Calculations on Yb3CsSe4 (P63/mmc, #194) with r2SCAN+rVV10 yield a calculated VBM-to-CBM gap of the insulating spin channel of 1.05 eV.